Simulation summary

Crystal; Case; Method; Remark; Result
a-InGaZnO4; "O atom (neighbours Ga at 1.90 Å (which has 4 O), Ga at 2.06 Å (5 O), In at 2.32 Å (5 O), In at 2.32 Å (5 O); 2.76 Å from the defect) at an O vacancy holding one H (charge +1; as H on metal; the missing O was bonded to 3 In and 1 Zn; nearest metals Zn at 1.8 Å, In at 2.1 Å, In at 2.4 Å, In at 2.5 Å and Ga at 3.6 Å)"; HSE06 ΔSCF on r²SCAN geometries; "not checked against measurements; a learned potential made the glass; without the cell's charged background, about 0.2 eV higher per unit of positive charge"; EB(O 1s) − ⟨EB(O 1s, defect-free film)⟩ 0.44 eV
α-cristobalite SiO2(101) with 4.9 single silanols per nm²; "O atom (in H3O3Si; bonded to 2 O) of the adsorbed product of the step O-SiH3* + O3 → O-SiH2(OOOH)* (earlier: SiH3(NiPr2) binds at O-H and loses NiPr2 as HNiPr2), coverage 0.61 per nm²"; HSE06 ΔSCF on r²SCAN+rVV10 geometries; "not checked against measurements; the product may have lower forms; less sure, as electrons probably drifted into a level that the hole pulls down"; core-level O 1s binding-energy shift (relative to O bonded to 2 O in gaseous O3) -6.35 eV